SevenNet-l3i5 (machine-learned potential) run on La-Y-Bi compound LaYBi in P4/nmm finished: atomic volume = 32.5 Å^3/atom
rVV10 run on Ti₂MnSeS₅ in Cm finished: net magnetization = 0.33 μB per atom
r2SCAN+SOC run on Ba-Pt-Zn compound BaPtZn in P6₃/mmc, indium atom occupying a zinc lattice site, 1 out of 12 finished: mean density of states in a window of roughly ±0.4 eV centred on EF = 0.451 states/eV per atom
r2SCAN+D3(BJ) run on cesium sodium vanadium oxide (Cs₂NaVO₄) in P2₁/m, (010) face, d_slab = 6.1 Å finished: E_vac − E_CBM = 0.60 eV
BEEF-vdW run on Ti-Mn-Ir compound Ti₅MnIr₆ in Immm, neutral manganese-on-iridium antisite (13-fold site), vs. pure elements, 24 atoms/cell (remark: doubtful: it includes the strain energy of another functional's geometry) finished: formation energy = 1.02 eV
PET-MAD-S 1.6 (machine-learned potential) run on Ca-Pd-Sn compound Ca₂Pd₆Sn in P3̄m1 finished: bulk modulus B = 102 GPa
PBEsol+U run on (100) CrBO₄ surface in I4̄, d_slab = 4.6 Å finished: E_vac − E_CBM = 6.34 eV
r²SCAN run on Ta8Nb5 in P-1, (100) surface, 15.7 Å film finished: surface formation energy = 2.61 J/m2
r²SCAN run on InGa2AlP4 in P-42m, Hg substituting for Ga, 1 in 8 finished: a = 5.593 Å, cell parameter along the c axis = 5.585 Å, average of the 4 shortest interatomic distances from the doping site = 2.533 Å, atomic volume change ΔΩ/Ω0 = 1.230 %
rMS-RPBEl run on (101̄1) SrMg₂P₂O₈ surface in P3̄, d_slab = 3.9 Å (remark: doubtful: it includes the strain energy of another functional's geometry) finished: surface formation energy = 0.44 J/m2
optB88-vdW run on (100) Ge₅Si surface in P2₁/m, 13.8 Å thick hydrogen-passivated film (remark: doubtful: it includes the strain energy of another functional's geometry) finished: excess energy per unit surface area vs. the bulk and free H₂ molecules = 0.613 J/m2
r2SCAN+rVV10 run on NiAu2Sn4 in C2/m, (001) surface, 17.3 Å film finished: mean density of states in a window of roughly ±0.2 eV centred on EF = 0.397 states/eV per atom
GGA-PBEsol run on cesium nickel sulfide (Cs₂Ni₃S₄) in Fmmm, (110) face, d_slab = 10.1 Å finished: net magnetization = 0.11 μB per atom
PET-OMat-S (machine-learned potential) run on InGa₃PSb₃ in R3m, germanium atom occupying a gallium lattice site, 1 out of 12 finished: substitutional energy = 0.75 eV
rVV10 run on beta-As₂Te₃ in R3̄m, gold atom occupying a tellurium lattice site (3-fold site), 1 out of 21 finished: calculated gap between the highest occupied and lowest unoccupied levels = 0.000 eV
Stillinger-Weber (force field) run on CdHg3STe3 in Amm2 finished: polycrystalline shear modulus in the Voigt-Reuss-Hill approximation = 17.73 GPa, modulus of elasticity (Hill average) = 47.22 GPa, ν (Hill average) = 0.331, isotropic aggregate VP = 3.066 km s⁻¹, speed of sound (shear waves, polycrystal) = 1.540 km s⁻¹, elastic-constant Debye temperature TD = 163.1 K